Compound, Space group, Case, Method, Remark, Substitution energy [eV]
In3Al4P6As, "Cm, #8", "Ge-on-Al substitution (site 3 of 4), on 1 of 12 sublattice sites", PBEsol, doubtful, 1.72
L10 TiAl, -, "Hf-on-Ti substitution, on 1 of 16 sublattice sites", PET-MAD-S 1.6 (machine-learned potential), -, 0.27
Ca6IrAg5, "C2/m, #12", "Pt-on-Ag substitution (next to 8 Ca), on 1 of 15 sublattice sites", r2SCAN, -, -1.42
Cd5ZnS4Se2, "P1, #1", "Cl-on-S substitution (site 1 of 4), on 1 of 8 sublattice sites", N12, -, 0.64